DFT results

[r2SCAN] Cu₃SiS₄ (space group I4̄2m, tetragonal): enthalpy of formation = -0.54 eV atom⁻¹
[r2SCAN+rVV10] HfU₂Tl₂Se₆ (space group C2/m, monoclinic): enthalpy of formation = -1.26 eV atom⁻¹
[r2SCAN+rVV10] C₃₀H₁₈N₁₀PtS₆ (space group P1̄, triclinic): enthalpy of formation = 0.08 eV atom⁻¹
[r2SCAN+rVV10] Ta₄Co₂Se₁₃ (space group C2/m, monoclinic): enthalpy of formation = -0.68 eV atom⁻¹